{"compound": "gaseous TaOBr2", "system": "name: dibromooxotantalum", "method": "ωB97M-V without VV10//ωB97X-D3(BJ)", "dipole moment [D]": 1.83}
{"compound": "diamond (C)", "system": "substitutional Al impurity, charge state -1, free-carrier scattering neglected", "method": "HSE06 (partly with r2SCAN force constants) + T-matrix and Boltzmann transport", "remark": "the same calculation in r2SCAN missed its lab check on dopants that give free carriers", "phonon thermal conductivity at 300 K and a defect density of 1 × 10¹⁷ cm⁻³ [W/(m K)]": 2600, "κ_L at 300 K with 1 × 10¹⁸ defects/cm³ [W/(m K)]": 2450, "lattice heat conductivity for 1 × 10¹⁹ defects per cubic centimeter at 300 K [W/(m K)]": 1800, "phonon thermal conductivity at 300 K and a defect density of 1 × 10²⁰ cm⁻³ [W/(m K)]": 870, "lattice thermal conductivity at 300 K for a defect concentration of 1 × 10²¹ cm⁻³ [W/(m K)]": 346}
{"compound": "[RuF4(H2O)2]²⁻(aq)", "system": "singlet state, octahedral geometry", "method": "B3LYP-D4/C-PCM with no outer waters", "highest harmonic frequency [cm^-1]": 3780}
{"compound": "Si (Fd-3m) with Ga on 1.56% of the Si sites (7.7×10²⁰ cm⁻³)", "system": "periodic array of neutral dopants, at the undoped r2SCAN lattice, site symmetry -43m", "method": "r²SCAN", "remark": "not checked against measurements", "mean NN distance d_NN of Ga [Å]": 2.382, "displacement Δr of Ga relative to the host lattice site [Å]": 0.00, "average nearest-neighbor distance of the replaced atom in the undoped crystal [Å]": 2.357}
{"compound": "Ir(111)-(2×2) with 0.25 ML of O in fcc sites", "system": "C atom (bonded to O and Co, and to Ir of the surface) of intact adsorbed CoCp(CO)2, surface coverage 0.98 nm⁻²", "method": "PBEsol ΔSCF on r2SCAN+rVV10 geometries", "remark": "not checked against measurements; partly dissociated, with a bond stretched by over 18%; at best metastable, as a reacted form is lower; a bond of the surface opens", "C 1s core-level shift (CLS) referenced to gaseous CpCo(CO)₂ (C bonded to O and Co) after addition of the adsorbate-free substrate's work function [eV]": -1.33}
{"compound": "F interstitial in low-density amorphous InGaZnO4 (5.24 g/cm³)", "system": "fluoride-type F with three In nearest neighbors (2.27, 2.29, 2.32 Å), defect in the -1 state", "method": "r²SCAN", "remark": "a learned potential made the glass", "ω_max of the defect (harmonic, host fixed) [cm^-1]": 295, "net charge on that F (Bader partitioning) [e]": -0.80}
{"compound": "wurtzite-structure AlN containing 8.33 at.% calcium and 8.33 at.% silicon relative to total cations", "system": "(0001)-oriented film at -2% biaxial strain, single Al40Ca4Si4N48 special quasirandom structure, monodomain", "method": "r2SCAN+rVV10", "remark": "not checked against measurements", "stiffness tensor element c11 [GPa]": 388, "stiffness tensor element c12 [GPa]": 157, "stiffness tensor element c13 [GPa]": 115, "stiffness tensor element c33 [GPa]": 382, "stiffness tensor element c44 [GPa]": 94}
{"compound": "a bilayer of H-WSTe (Te-W-S from the bottom) on WSe2 sliding from AbA BaB to AbA CbC stacking", "system": "sites lettered from the bottom, anions in capitals, strained to a common lattice", "method": "optB86b-vdW", "remark": "not checked against measurements", "unit cell length a [Å]": 3.320, "change in the vacuum-to-vacuum electric potential difference, top minus bottom [mV]": 23.4, "half the magnitude of the change in 2D out-of-plane polarization on switching [pC/m]": 0.103}
{"compound": "RuAl", "space_group": "Pm-3m", "system": "freestanding NW (wire axis ∥ [110], D = 0.8 nm), 16 atoms per unit cell, composition Al8Ru8, T = 300 K, transport along the wire axis, projected onto atomic spheres", "method": "r²SCAN", "remark": "magnetic here, unlike the bulk, perhaps spuriously", "proportion of the total ballistic conductance G_bal on atoms with reduced coordination [%]": 99.0}
{"compound": "m-HfO2", "system": "B-for-Hf substitution, charge -1, atom: O with 1 B at 1.36 Å and 2 Hf at 2.15 to 2.23 Å, 1.4 Å from the defect", "method": "PBEsol ΔSCF on r2SCAN geometries", "remark": "such values missed their lab check", "O 1s BE shift referenced to the same crystallographic site in the pristine host [eV]": 1.06, "O 1s core-level binding energy shift relative to the average over O sites in the perfect crystal [eV]": 0.82}
{"compound": "single WS2 sheet placed on a single polar sheet of CuInP2Se6", "system": "2×2 on 1×1 supercell, polar layer strained to match, polarization pointing away from WS2, which sits on the Cu-free side", "method": "optB86b-vdW", "remark": "not checked against measurements", "E_b [meV/Å^2]": 20.14, "d_int (distance between the layers' facing atomic planes) [Å]": 3.360, "voltage of the top-side vacuum with respect to the bottom-side vacuum [V]": -0.370}
{"compound": "the gas-phase abstraction TaI5 + SiCl3 → TaI4 + SiCl3I", "method": "ωB97X-D3(BJ)", "Hirshfeld charge of Ta in the first product [e]": 0.28, "Si–I internuclear separation for the new bond in the second-listed product [Å]": 2.39, "MBO of the newly formed Si–I bond in product 2": 1.24, "Hirshfeld atomic charge of Si in the second reaction product [e]": 0.29}